DFT results

Calculations on bcc Mo Σ5 (210)[001] symmetrical tilt grain boundary with F impurity (areal solute density 1/0.89 nm⁻²) with r2SCAN meta-GGA (remark: not checked against measurements) yield a FS segregation energy with the solute staying at the site exposed by cleavage, substitutional site in bulk Mo as zero (negative = bound) of -5.79 eV.
With r2SCAN meta-GGA, we obtain for Co segregated to the coincidence interface between Mo(110) and TiN(001) (0.84 nm² of interface per solute atom, surface cell ratio 12:10, relative rotation 26.2°, residual TiN strain -1.9% / -4.1%) (remark: not checked against measurements; an idealized interface, with no sites tried inside the TiN; the fracture surfaces are metastable) a free-surface segregation energy of a solute from a substitutional site in bulk Mo to the Mo fracture surface (negative if bound) of -1.73 eV.